DFT results

- Pb4CdSe5 (I4/mmm, tetragonal): MACE-MPA-0 (machine-learned potential) Voigt–Reuss–Hill shear modulus 20.71 GPa, Hill-averaged Young's modulus 52.99 GPa, C11 65.22 GPa, C12 35.35 GPa, C13 16.78 GPa, C33 91.85 GPa
- WGaBr6 (F-43m, cubic), on the lattice of WGaCl6: WC calculated electronic band gap 0.00 eV
- In5GaP6 (P3m1, trigonal), -1% biaxial strain in the (0001) plane: DFT-r2SCAN energy relative to the unstrained structure 2.590 meV per atom, direction-averaged in-plane stress σ_ip (positive for tension) -1.612 GPa
- Mn2SiGe (P21, monoclinic), -1.6% biaxial strain in the (001) plane: PET-OMat-S (machine-learned potential) energy relative to the unstrained structure 5.517 meV per atom, direction-averaged in-plane stress σ_ip (positive for tension) -4.692 GPa
- CaSnCl4 (C2/m, monoclinic), +3.6% biaxial strain in the (100) plane, other dimensions held: r2SCAN+rVV10 average distance from each atom to its closest neighbor 2.801 Å, shortest Ca–neighbor distance in the first coordination shell 2.777 Å, maximum distance from Ca to its first-shell neighbors 2.797 Å
- B6NP5 (Pmm2), -3% biaxial strain in the (001) plane: GFN1-xTB (tight binding) conduction-band effective mass 0.61 m0
- Ba2Os2O7 (Fd-3m, cubic): PET-OMat-S (machine-learned potential) lowest ω_opt(Γ) (< 0 if imaginary) -40.52 cm^-1
- α-B2O3 (P3121), +1.5% uniaxial strain along [0001]: DFT-r2SCAN calculated electronic band gap 7.33 eV [lab value: unstrained B2O3 (α, hexagonal, P3121): band gap = 9.0 eV]
- PtPd3P (C2/m, monoclinic), +2% biaxial strain in the (001) plane: PET-MAD-S 1.6 (machine-learned potential) volume 15.5 Å3/atom
- Al3B4N6As (R3m, rhombohedral): DFT-PBEsol density of states within about 0.4 eV of the Fermi energy 0.062 states/eV per atom
- Nb3Mo3SiGe (R3): PET-OMAD-S (machine-learned potential) C44 106.5 GPa, Poisson's ratio (Voigt–Reuss–Hill average) 0.289, longitudinal sound velocity v_l (polycrystalline) 6.042 km/s, polycrystalline transverse sound velocity 3.291 km/s, Debye temperature derived from elastic moduli 438.8 K
- Ba2TiNbO6 (P4/mmm, tetragonal): AM05 volume 13.2 Å3/atom
- Ta2Pd4Au3 (C2/m, monoclinic): DFT (LDA) (remark: doubtful: it includes the strain energy of another functional's geometry) formation energy from the elements -0.36 eV per atom
- C2Cl4N3P (Cmcm, orthorhombic): r2SCAN+D4 hole effective mass (harmonic mean over directions) 1.827 m0
- MgIn2SeSTe2 (Cm, monoclinic): DFT-PBEsol volume 30.5 Å3/atom
- HfGe2 (Cmcm): PET-OMat-S (machine-learned potential) formation energy from the elements -0.48 eV per atom
- La2FeO4 (Fmmm, orthorhombic): CHGNet 0.3.0 (machine-learned potential) Debye temperature derived from elastic moduli 345.3 K
- C6H8O2 (C2/c, monoclinic): PBEsol+D3 calculated electronic band gap 2.61 eV
- Eu2Zn2GeSn (P-6m2, hexagonal): DFT-HSE06 (remark: doubtful: it relaxed to a cell whose proportions differ from the given one's by over 8%) density of states within about 0.2 eV of the Fermi energy 0.153 states/eV per atom, spin polarisation of the electronic states near the Fermi level 74.58 %, Voigt–Reuss–Hill shear modulus 34.45 GPa, Hill-averaged Young's modulus 81.64 GPa, C11 117.1 GPa, C12 25.77 GPa
- IrPtNi2Al4 (I4mm, tetragonal), +3% uniaxial strain along [110]: MACE-MPA-0 (machine-learned potential) energy relative to the unstrained structure 1.613 meV per atom, uniaxial stress (tension positive) 1.038 GPa
- CoF3 (Pm-3m, cubic): PBEsol+SOC density of states within about 0.2 eV of the Fermi energy 1.076 states/eV per atom, largest on-site spin moment 2.506 Bohr magnetons, largest magnitude of the atomic orbital moment μ_L 0.164 Bohr magnetons [lab value: CoF3 (R-3c): ordered moment = 4.4 μB (for Co, 4.2 K)]
- V2Ru (I4/mmm, tetragonal): HSE12s volume 12.9 Å3/atom
- Zr3Pt4P4 (I-42m, tetragonal): r2SCAN+D3(BJ) volume 19.1 Å3/atom
- CsCl-type ThBi: r2SCAN+SOC bulk modulus B 77 GPa
- Ta5Ag3 (C2/m, monoclinic), +1.6% biaxial strain in the (010) plane: DFT-r2SCAN maximum distance from Ta to its first-shell neighbors 3.451 Å, (010) out-of-plane strain -1.469 %
- MnSnSe4 (P2/m, monoclinic), spins up-up-down-down: DFT (LDA) magnetic moment per atom 0.00 μB per atom
- Ga3Cd2 (R-3m): MACE-MPA-0 (machine-learned potential) (remark: without LO-TO splitting) highest optical phonon frequency at Γ 112 cm^-1
- ScMnPt2 (P4/mmm, tetragonal), -1.2% biaxial strain in the (001) plane: DFT-PBEsol calculated electronic band gap 0.00 eV
- Ge3Si4C3 (Cm, monoclinic): DFT-r2SCAN density of states within about 0.2 eV of the Fermi energy 0.084 states/eV per atom
- monoclinic BaBiO3 (C2/m, monoclinic), -1.5% biaxial strain in the (001) plane: DFT-PBEsol energy relative to the unstrained structure 4.231 meV per atom, direction-averaged in-plane stress σ_ip (positive for tension) -2.587 GPa
- MgCdZn4Se6 (P3m1, trigonal): DFT-PBEsol volume 23.9 Å3/atom
- Pb3SSe2 (C2/m), C2/m order: PET-OMAD-S (machine-learned potential) polycrystalline transverse sound velocity 1.687 km/s, Debye temperature derived from elastic moduli 185.8 K